crystal; space group; system; theory; remark; result
α-quartz SiO2; P3221; S on O's site next to Zr on Si's site, net spin 1 μB at charge -1 and 0 μB at charge -2; DFT-r2SCAN; "it has rearranged away from the named sites; this method missed its lab check"; "(-/2-) defect level above the top of the valence band 6.27 eV; (-/2-) defect level below the bottom of the conduction band 0.33 eV"
hydroxylated (1̄11) surface of monoclinic HfO₂, bearing 2.3 terminal and 2.3 bridging OH groups per square nanometre; -; reaction O-H* + HfCl4 → O-HfCl3* + HCl (first ligand exchange), 1.31 nm² slab cell; transition-state theory on rev-vdW-DF2//r2SCAN+rVV10; "r2SCAN+rVV10 missed its lab check on barriers; other bonds change too"; "log10 k_ads→TS (k in s⁻¹) at 100 °C 0.2; log10 k_ads→TS (k in s⁻¹) at 200 °C 2.9; log10 k_ads→TS (k in s⁻¹) at 300 °C 4.6; log10 k_ads→TS (k in s⁻¹) at 400 °C 5.8"